First-principles data

r²SCAN+rVV10 gives wurtzite-structure AlN with 12.5% anion-site occupancy by oxygen and 4.17% charge-compensating metal-site vacancies (stress-free, Al46N42O6 cell, single domain) a clamped-ion piezoelectric coefficient e33 of -0.40 C/m², a piezoelectric tensor component e33, internal-displacement contribution of 1.84 C/m² and an unrelaxed-ion elastic constant C33 of 449 GPa.
RPBE-D3//r²SCAN+rVV10 gives B2H6 on a hydroxylated hexagonal La2O3(0001) slab with 10.0 surface OH per nm² (coverage 0.83 per nm², reacted: 1 of its B on 1 O, 1 of its H on 1 La, rearranged, and in the adsorbate 1 B-H bond opened, and in the surface 1 O-H bond opened and 1 O-H bond formed) (remark: not checked against measurements; one of several forms of this termination; the surface is metastable, as it has a lower form; other products may be lower) a ΔE_ads, reactive, from the gas phase (exothermic < 0) of -1.58 eV.